Calculated properties

Task: estimate the DFT-PBEsol result for a C atom occupying a N lattice site (site 1 of 6) in AlIn5N6 in #156 (1/18 substitution).
Answer: calculated gap between the highest occupied and lowest unoccupied levels 0.000 eV

Q: What does PET-MAD-S 1.6 (machine-learned potential) give for TaScC2 in #166?
A: The bulk elastic modulus is 219 GPa.

Q: What does SevenNet-l3i5+D3(BJ) (machine-learned potential) give for a freestanding sheet of rhombohedral bismuth selenide in #166 (3-layer stack)?
A: The cleaving energy is 0.39 J/m2.

Q: What does DFT-PBEsol give for a neutral Si vacancy (site 1 of 3) in Ba2SrSi6 in P-1 (36-atom cell)?
A: The density of electronic states g(E) within roughly 0.4 eV on either side of the Fermi level is 0.363 states/eV per atom.